CuPt-ordered In₀.₅Ga₀.₅P [R3m], (0001) biaxial strain, ε = +0.75% by PBEsol → electron band mass 0.05 m₀ [experiment: In0.5Ga0.5P (partially ordered, R3m): electron mass 0.08 m_e (film, from linear shift of interface free-electron to acceptor line in GaAs/In0.5Ga0.5P heterostructure, magneto-photoluminescence)]
HfO2 [P42/nmc] by GW (G0W0@PBEsol) → calculated bandgap energy 6.22 eV [experiment: HfO2 (monoclinic, P21/c): band gap 6.0 eV (approximate)]
CoLuSi [Pnma] by PBE → largest local magnetic moment (spin contribution) 0.000 Bohr magnetons
ordered LiTa₀.₅Nb₀.₅O₃ [R3̄], +2% strain along the [112̄0] axis, no transverse cell relaxation by PBEsol → mean nearest-neighbour distance 1.990 Å, shortest Ta–neighbor distance in the first coordination shell 1.983 Å, longest Ta bond length in the first coordination shell 1.995 Å
ordered Hf₀.₇₅Ti₀.₂₅O₂ [I4̄2m] by r2SCAN → average volume per atom 10.8 Å³/atom
BiAgRb₂Cl₆ [P4/mmm], P = 4 GPa by PBE → unit-cell parameter a 5.247 Å, length of lattice vector c 10.55 Å, mass density 4.003 g/cm3, mean nearest-neighbour distance 2.763 Å, shortest Cl–neighbor distance in the first coordination shell 2.622 Å, longest Cl bond length in the first coordination shell 2.623 Å
SiSbAsO₇ [P6₃] by PBE → electron band mass 0.50 m₀
Sn2S3Se [P-3m1], on the lattice of Mo2S3Se by PBE+D3(BJ) → calculated bandgap energy 0.00 eV